Compound, Space group, Theory, Wavenumber shift per unit pressure of the highest-lying mode [cm-1/GPa], Grüneisen constant of the highest-frequency vibration, Minimum of −∂ln ω_i/∂ln V over modes with ω_i ≥ 50 cm-1, Incompressibility [GPa]
La3AgSnSe7, P63, r²SCAN+rVV10, 3.4, 0.71, 0.5, 56